DFT results

2H-MoS2 in P63/mmc, C on S's site next to Cl on S's site, 2H polytype, at the measured lattice, charge -1
functional: r²SCAN
remark: such values missed their lab check, which had only other elements
mean initial-state Mo 3d binding energy shift of 3 atoms at 1.8 Å from the defect centre, relative to the pristine crystal: -0.47 eV
S 2p XPS binding energy shift from the pristine host (initial-state approximation, one atom 3.3 Å away from the defect center): -0.46 eV
mean initial-state S 2p binding energy shift of 5 atoms at 3.4 Å from the defect centre, relative to the pristine crystal: -0.46 eV
mean initial-state S 2p binding energy shift of 6 atoms at 3.7 Å from the defect centre, relative to the pristine crystal: -0.41 eV